First-principles data

Calculations on the (11-20) surface of Cs3Rb2CuSb2 in R-3m (12.5 Å film) with DFT-PBEsol yield an ionization potential of 2.24 eV.
With DFT-r2SCAN, we obtain for the (11-20) surface of TaMoN2 in P-6m2 (5.7 Å film) a work function of 3.73 eV.
Calculations on the CrB-type vanadium monoboride (100) surface (4.5 Å film) with DFT-r2SCAN yield a surface energy of 4.60 J/m².
Calculations on CuAg3Cd2Ge2S4Se4 in C2, No. 5 with TASK yield a theoretical band gap of 0.99 eV.
With DFT-HSE06, we obtain for a neutral Zn monovacancy (V(Zn)) in Sr2ZnGa2 in C2/m, No. 12 (30-atom cell) a density of states within about 0.4 eV of the Fermi level of 0.494 states/eV per atom.
Calculations on Li3WO3F3 in R3, No. 146 with DFT-PBEsol yield a density of 5.000 g/cm³, a mean distance to the nearest neighbour of 1.915 Å, a lattice constant a of 5.062 Å, a lattice constant c of 13.90 Å and a mean distance from Li to its 6 nearest neighbours of 2.085 Å.
With DFT-PBEsol, we obtain for YPt2Ge in Pnma a formation energy of -1.05 eV per atom.
Calculations on the Mg2IrSi2 (100) surface in P4/mbm, No. 127 (6.2 Å film) with MS1 yield a work function of 3.51 eV.
Calculations on a neutral Fr vacancy (8-fold site) in Fr3LuF6 in I4/m (30-atom cell) with DFT-PBEsol yield a net spin moment of the cell of 1 μB and a largest spin moment on one atom of 0.125 μB.
With DFT-HSE06, we obtain for Pb7HgTe8 in Pmmm, No. 47 a theoretical widest gap near the Fermi level of 0.424 eV and a theoretical gap between filled and empty levels of 0.424 eV.
Calculations on a neutral Cr monovacancy (V(Cr)) (site 1 of 2) in Ag2Cr3TaS8 in P2/m, No. 10 (28-atom cell, from the pure elements) with r2SCAN+rVV10 (remark: not the ground state; doubtful: it includes the strain energy of another functional's geometry) yield a formation energy of 4.66 eV.
With DFT-r2SCAN, we obtain for the LaZrTe3 (110) surface in C2/m, No. 12 (7.8 Å film) (remark: doubtful: the gap is so narrow that the bands may be crossed or inverted) a theoretical band gap of 0.09 eV.
Calculations on a thin film exposing the (010) face of Cu2SnS3 (dicopper tin trisulfide) (about 11 Å thick (on the ordered crystal's own axes), with Te for the outermost S) with DFT-PBEsol yield a work function of 4.10 eV.
With r2SCAN+SOC, we obtain for TaNb2Si2 in P4/mbm a volume of 15.8 Å³ per atom.
With r2SCAN+rVV10, we obtain for substitutional Sr on the La site (Sr(La)) in La3Fe5O12 garnet (1 in 12) a net spin moment of the cell of 99 μB and a largest spin moment on one atom of 4.117 μB.
Calculations on InBr3 (indium(III) bromide) in C2/m, No. 12 with evGW0@PBEsol yield a theoretical band gap of 4.61 eV.
Calculations on Cu2CaSiTe4 in Fmm2, No. 42 with DFT-HSE06 (remark: doubtful) yield a hole mass (harmonic mean over directions) of 0.499 m_e.
Calculations on Cs2VBr6 in Fm-3m, No. 225 with DFT-r2SCAN yield a largest spin moment on one atom of 1.204 μB.
With r2SCAN+rVV10, we obtain for Fe substituting for Mo in TiMo2TaS8 in P-6m2 (1 in 6) (remark: doubtful) a net spin moment of the cell of 0.645 μB.
With DFT-r2SCAN, we obtain for substitutional W on the vanadium site (W(V)) in ScAgV2O7 in C2, No. 5 (1 in 6) a substitution energy of 1.91 eV.
With r2SCAN+D3(BJ), we obtain for B substituting for C in CsAuC2 in P4/mmm (1 in 32) a net spin moment of the cell of 1 μB and a largest spin moment on one atom of 0.189 μB.
With DFT-HSE06, we obtain for a neutral Bi monovacancy (V(Bi)) in a sheet of Bi2Sb2S3Te3 (20-atom cell, from the pure elements) (remark: doubtful: it includes the strain energy of another functional's geometry) a formation energy of 2.17 eV.
Calculations on the ordered Rb0.5K0.5C (010) surface in Pnma, No. 62 (14.3 Å film) with DFT-r2SCAN yield an electron affinity of 0.47 eV.
Calculations on SrAuP in Cmc21, No. 36 with DFT-r2SCAN (remark: without LO-TO splitting) yield a highest zone-center phonon frequency of 312 cm⁻¹.